Crystal	Symmetry	Method	Bulk modulus B_0 [GPa]
strontium vanadium oxide SrV3O9	C2221, #20	DFT (r2SCAN)	29
Ti4Mo3Co	R-3m	DFT (r2SCAN)	168
intermetallic HfZn3	Pm-3m, #221	DFT (r2SCAN)	113
yttrium tungsten molybdenum oxide YW2MoO8	P2/c, #13	r2SCAN+U	181
Co16Al14SiB	Cmmm, #65	DFT (r2SCAN)	191
lutetium manganese cobalt boride Lu2MnCo5B2	P4/mbm, #127	DFT (r2SCAN)	157
lanthanum tantalum oxide La4Ta2O11	P42/n, #86	DFT (r2SCAN)	117
LaCeNiCu2	Cmcm	DFT-PBEsol	79
calcium hafnium nitride CaHf2N3	Fddd, #70	DFT (r2SCAN)	212
Hf2SbN2	Fddd, #70	DFT (r2SCAN)	112
hafnium gold nitride Hf11Au6N6	Pmmn, #59	DFT (r2SCAN)	194
ScFe2Sn	I4/mmm	DFT (r2SCAN)	104
niobium vanadium oxide NbVO5	Pnma, #62	r2SCAN+rVV10	40
Mn2Fe5AuN7	R3m	DFT (r2SCAN)	155
KSbO2	C2/c, #15	r2SCAN+rVV10	36
Tl2Sc6Sb3Te6	R-3, #148	DFT (r2SCAN)	36
Be3Ge2SiAs6	Fdd2, #43	DFT (r2SCAN)	79
actinium thorium phosphide AcTh2P3	Immm, #71	DFT (r2SCAN)	99
(NH4)3CuAl4(NH3)F16	P1	r2SCAN+rVV10	54
EuSn22WO48	Cmm2	DFT (r2SCAN)	193
cesium platinum silicide CsPt4Si4	I4/m, #87	DFT (r2SCAN)	125
BaSi2Se5	I-42d	DFT (r2SCAN)	28
strontium tin arsenide SrSn5As4	P2/m, #10	DFT (r2SCAN)	46
Ruddlesden-Popper Ba2ZrO4	I4/mmm	DFT (r2SCAN)	117